First-principles data

DFT (r2SCAN) run on double perovskite Sr2YbRuO6 finished: theoretical E_gap = 0.74 eV
DFT (r2SCAN) run on Be4 Co1 Li1 in F-43m finished: crystal density = 3.15 g/cc, decomposition energy (negative if stable) = 152 meV per atom, cohesive energy of the solid = 3.58 eV per atom, N(EF) = 0.45 per eV per atom